Relaxed structures from a DFT study of CH3C(O)2CHC(O)O adsorbed on Rh(100)

They can include metastable forms and reference structures, such as a clean host or a free molecule. Learned potentials proposed many of the starting structures, and made any amorphous part.

A slab (C4H4O4Rh80), relaxed in rev-vdW-DF2 with the first 48 atoms held:
92
Lattice="10.7803 0 0 0 10.7803 0 0 0 25" pbc="T T F"
Rh 0 0 6
Rh 2.695 0 6
Rh 5.39 0 6
Rh 8.085 0 6
Rh 0 2.695 6
Rh 2.695 2.695 6
Rh 5.39 2.695 6
Rh 8.085 2.695 6
Rh 0 5.39 6
Rh 2.695 5.39 6
Rh 5.39 5.39 6
Rh 8.085 5.39 6
Rh 0 8.085 6
Rh 2.695 8.085 6
Rh 5.39 8.085 6
Rh 8.085 8.085 6
Rh 1.347 1.347 7.906
Rh 4.043 1.347 7.906
Rh 6.738 1.347 7.906
Rh 9.433 1.347 7.906
Rh 1.347 4.043 7.906
Rh 4.043 4.043 7.906
Rh 6.738 4.043 7.906
Rh 9.433 4.043 7.906
Rh 1.347 6.738 7.906
Rh 4.043 6.738 7.906
Rh 6.738 6.738 7.906
Rh 9.433 6.738 7.906
Rh 1.347 9.433 7.906
Rh 4.043 9.433 7.906
Rh 6.738 9.433 7.906
Rh 9.433 9.433 7.906
Rh 0 0 9.811
Rh 2.695 0 9.811
Rh 5.39 0 9.811
Rh 8.085 0 9.811
Rh 0 2.695 9.811
Rh 2.695 2.695 9.811
Rh 5.39 2.695 9.811
Rh 8.085 2.695 9.811
Rh 0 5.39 9.811
Rh 2.695 5.39 9.811
Rh 5.39 5.39 9.811
Rh 8.085 5.39 9.811
Rh 0 8.085 9.811
Rh 2.695 8.085 9.811
Rh 5.39 8.085 9.811
Rh 8.085 8.085 9.811
Rh 1.342 1.335 11.742
Rh 9.441 1.346 11.729
Rh 4.045 1.353 11.713
Rh 6.751 1.358 11.739
Rh 1.333 4.027 11.733
Rh 4.04 4.047 11.712
Rh 6.744 4.037 11.739
Rh 4.039 6.732 11.71
Rh 6.746 6.741 11.736
Rh 9.422 6.747 11.746
Rh 1.332 6.754 11.733
Rh 1.342 9.444 11.745
Rh 4.042 9.429 11.712
Rh 6.743 9.419 11.73
Rh 9.449 9.432 11.748
Rh 9.421 4.025 11.752
Rh 2.735 -0.001 13.539
Rh 2.717 2.707 13.543
Rh 5.369 2.7 13.548
Rh 0.007 5.389 13.546
Rh 5.375 5.39 13.548
Rh 2.716 8.077 13.545
Rh 5.363 8.08 13.544
Rh 5.379 10.778 13.534
Rh 8.042 0.009 13.564
Rh 0.03 2.775 13.624
Rh 2.7 5.389 13.551
Rh 8.069 5.383 13.556
Rh 0.046 8.009 13.615
Rh 8.023 8.055 13.641
Rh 0.065 0.025 13.675
Rh 8.053 2.693 13.65
O 10.555 1.429 15.158
O 10.402 9.378 15.218
C 9.104 9.521 15.506
C 8.519 0.078 15.608
O 8.493 2.449 15.563
O 8.384 8.466 15.665
C 9.297 1.375 15.911
H 7.554 0.073 16.13
C 9.684 1.493 17.383
H 10.223 2.438 17.538
H 10.332 0.652 17.667
H 8.78 1.487 18.006

A slab (C4H4O4Rh80), relaxed in rev-vdW-DF2 with the first 48 atoms held:
92
Lattice="10.7803 0 0 0 10.7803 0 0 0 25" pbc="T T F"
Rh 0 0 6
Rh 2.695 0 6
Rh 5.39 0 6
Rh 8.085 0 6
Rh 0 2.695 6
Rh 2.695 2.695 6
Rh 5.39 2.695 6
Rh 8.085 2.695 6
Rh 0 5.39 6
Rh 2.695 5.39 6
Rh 5.39 5.39 6
Rh 8.085 5.39 6
Rh 0 8.085 6
Rh 2.695 8.085 6
Rh 5.39 8.085 6
Rh 8.085 8.085 6
Rh 1.347 1.347 7.906
Rh 4.043 1.347 7.906
Rh 6.738 1.347 7.906
Rh 9.433 1.347 7.906
Rh 1.347 4.043 7.906
Rh 4.043 4.043 7.906
Rh 6.738 4.043 7.906
Rh 9.433 4.043 7.906
Rh 1.347 6.738 7.906
Rh 4.043 6.738 7.906
Rh 6.738 6.738 7.906
Rh 9.433 6.738 7.906
Rh 1.347 9.433 7.906
Rh 4.043 9.433 7.906
Rh 6.738 9.433 7.906
Rh 9.433 9.433 7.906
Rh 0 0 9.811
Rh 2.695 0 9.811
Rh 5.39 0 9.811
Rh 8.085 0 9.811
Rh 0 2.695 9.811
Rh 2.695 2.695 9.811
Rh 5.39 2.695 9.811
Rh 8.085 2.695 9.811
Rh 0 5.39 9.811
Rh 2.695 5.39 9.811
Rh 5.39 5.39 9.811
Rh 8.085 5.39 9.811
Rh 0 8.085 9.811
Rh 2.695 8.085 9.811
Rh 5.39 8.085 9.811
Rh 8.085 8.085 9.811
Rh 1.358 1.345 11.72
Rh 4.052 1.351 11.709
Rh 6.748 1.354 11.732
Rh 1.334 4.03 11.731
Rh 4.043 4.048 11.711
Rh 6.749 4.033 11.736
Rh 9.419 4.028 11.75
Rh 1.337 6.749 11.737
Rh 4.036 6.733 11.713
Rh 6.749 6.745 11.729
Rh 4.039 9.426 11.712
Rh 6.747 9.431 11.716
Rh 9.44 9.427 11.73
Rh 9.449 1.342 11.755
Rh 9.445 6.746 11.756
Rh 1.329 9.43 11.766
Rh 2.751 0.012 13.53
Rh 2.719 2.705 13.541
Rh 5.369 2.698 13.544
Rh 0.007 5.378 13.542
Rh 5.379 5.392 13.546
Rh 8.062 5.393 13.549
Rh 2.719 8.069 13.546
Rh 5.367 8.082 13.537
Rh 5.39 10.779 13.538
Rh 0.101 0.041 13.617
Rh 0.039 2.78 13.617
Rh 2.704 5.384 13.553
Rh 7.965 8.09 13.623
Rh 8.071 10.733 13.587
Rh 8.018 2.718 13.658
Rh 0.029 7.981 13.747
O 10.408 1.399 15.204
O 9.206 8.113 15.237
O 0.18 9.51 15.198
C 9.129 1.126 15.492
C 8.707 10.501 15.595
O 8.313 2.104 15.665
C 9.69 9.336 15.834
H 7.783 10.38 16.176
C 9.927 9.078 17.313
H 10.622 8.235 17.425
H 8.978 8.833 17.808
H 10.362 9.974 17.779

A slab (C4H4O4Rh80), relaxed in rev-vdW-DF2 with the first 48 atoms held:
92
Lattice="10.7803 0 0 0 10.7803 0 0 0 25" pbc="T T F"
Rh 0 0 6
Rh 2.695 0 6
Rh 5.39 0 6
Rh 8.085 0 6
Rh 0 2.695 6
Rh 2.695 2.695 6
Rh 5.39 2.695 6
Rh 8.085 2.695 6
Rh 0 5.39 6
Rh 2.695 5.39 6
Rh 5.39 5.39 6
Rh 8.085 5.39 6
Rh 0 8.085 6
Rh 2.695 8.085 6
Rh 5.39 8.085 6
Rh 8.085 8.085 6
Rh 1.347 1.347 7.906
Rh 4.043 1.347 7.906
Rh 6.738 1.347 7.906
Rh 9.433 1.347 7.906
Rh 1.347 4.043 7.906
Rh 4.043 4.043 7.906
Rh 6.738 4.043 7.906
Rh 9.433 4.043 7.906
Rh 1.347 6.738 7.906
Rh 4.043 6.738 7.906
Rh 6.738 6.738 7.906
Rh 9.433 6.738 7.906
Rh 1.347 9.433 7.906
Rh 4.043 9.433 7.906
Rh 6.738 9.433 7.906
Rh 9.433 9.433 7.906
Rh 0 0 9.811
Rh 2.695 0 9.811
Rh 5.39 0 9.811
Rh 8.085 0 9.811
Rh 0 2.695 9.811
Rh 2.695 2.695 9.811
Rh 5.39 2.695 9.811
Rh 8.085 2.695 9.811
Rh 0 5.39 9.811
Rh 2.695 5.39 9.811
Rh 5.39 5.39 9.811
Rh 8.085 5.39 9.811
Rh 0 8.085 9.811
Rh 2.695 8.085 9.811
Rh 5.39 8.085 9.811
Rh 8.085 8.085 9.811
Rh 6.733 1.343 11.732
Rh 1.337 1.352 11.704
Rh 4.051 1.363 11.728
Rh 9.43 1.352 11.733
Rh 4.039 4.04 11.735
Rh 6.75 4.055 11.716
Rh 1.362 6.739 11.744
Rh 4.045 6.731 11.734
Rh 9.43 6.734 11.725
Rh 1.318 9.413 11.693
Rh 4.061 9.416 11.717
Rh 9.434 9.447 11.745
Rh 1.358 4.02 11.764
Rh 9.462 4.024 11.755
Rh 6.719 6.768 11.755
Rh 6.728 9.446 11.757
Rh 5.425 2.73 13.542
Rh 10.764 8.073 13.547
Rh 2.654 10.737 13.465
Rh 8.097 0.005 13.554
Rh 5.431 0.072 13.627
Rh 2.749 2.677 13.617
Rh 8.088 2.705 13.551
Rh -0.001 5.392 13.561
Rh 2.701 5.385 13.557
Rh 5.398 5.39 13.554
Rh 8.088 5.392 13.556
Rh 2.644 8.053 13.602
Rh 5.395 8.091 13.647
Rh 8.091 8.088 13.563
Rh 10.779 10.745 13.623
Rh 0.011 2.703 13.67
O 0.427 1.257 15.175
O 3.835 8.72 15.228
C 3.691 10.055 15.443
O 2.555 2.216 15.519
C 2.3 10.55 15.507
O 4.75 10.767 15.607
H 1.597 9.756 15.792
C 1.756 1.168 15.889
C 1.432 1.28 17.375
H 0.952 2.25 17.564
H 0.753 0.473 17.68
H 2.364 1.217 17.953
